Computed values

slab of hexagonal wurtzite Al₀.₆₇Sc₀.₃₃N(0001) in contact on both sides with the (0001) surface of short-circuited ruthenium electrodes, 8 cation planes thick, ordered alloy with zigzag chains of the rarer cation, hcp Ru strained to fit the film, abrupt single-domain model, with 1 N added for each outermost cation at its top interface, polarized toward the top interface by PBEsol with a finer k-mesh on r2SCAN+rVV10 geometries (remark: not checked against measurements; includes any change in the interface's reconstruction) → nitridation energy of the stoichiometric interface (relative to N₂ at 0 K, uncorrected) -1.00 eV per N added